Simulation summary

At the r²SCAN level, Ge in −3% strained Si(001) in the presence of Sb (Δμ = −0.31 eV) shows a surface energy of 0.686 J/m², a clearing potential of -0.983 eV, a distance to a phase boundary of 0.67 eV and a segregation energy of -0.0436 eV.
At the LDA level, Sb in −3.9% strained Ge(001) in the presence of H (Δμ = −0.22 eV) shows a surface energy of 0.589 J/m², a clearing potential of -0.653 eV, a distance to a phase boundary of 0.14 eV and a segregation energy of -1.31 eV.
At the LDA level, Si in −3% strained Ge(001) in the presence of As (Δμ = −0.05 eV) shows a surface energy of 0.379 J/m², a mean surface stress of 1.62 N/m, a distance to a phase boundary of 0.64 eV and a segregation energy of 0.0104 eV.